Calculations on K at the Ga position in wurtzite GaN [P6₃mc, #186] (charge 0, spin 1, about Cs symmetry, nucleus: Ga with 4 N at 1.92 to 1.96 Å, 1.96 Å from the atom with the most spin, mean of 2 alike) with r²SCAN on HSE06 geometries (remark: the isotropic part lacks core polarization; in a test radical the isotropic part was over 25% off the all-electron value) yield an A_iso(⁶⁹Ga) of -40.2 MHz and a b(⁶⁹Ga) (axial hf term, A∥ = a + 2b) of -1.44 MHz.
Calculations on a Zn–In defect pair (Zn(Ga)–In(Ga)) in monoclinic Ga₂O₃ (charge 0, spin 1/2, on the Ga site with 4 O at a mean 1.84 Å and the Ga site with 6 O at a mean 2.00 Å, about Cs symmetry, nucleus: Ga with 6 O at 1.88 to 2.10 Å, 4.35 Å from the atom with the most spin, mean of 2 alike) with DD-PBE0 on HSE06 geometries (remark: the isotropic part lacks core polarization) yield an A_iso(⁶⁹Ga) of -3.47 MHz and a b(⁶⁹Ga) (axial hf term, A∥ = a + 2b) of 0.28 MHz.
Calculations on a vacancy–C defect pair (V(As)–C(As)) in ZB GaAs (charge +1, spin 1/2, about Cs symmetry, nucleus: Ga with 3 As at 2.41 Å, 4.27 Å from the atom with the most spin, mean of 2 alike) with r²SCAN on HSE06 geometries (remark: this charge is never the stable one; the isotropic part lacks core polarization; in a test radical the isotropic part was over 25% off the all-electron value) yield an A_iso(⁶⁹Ga) of 36.9 MHz and a b(⁶⁹Ga) (axial hf term, A∥ = a + 2b) of 20.5 MHz.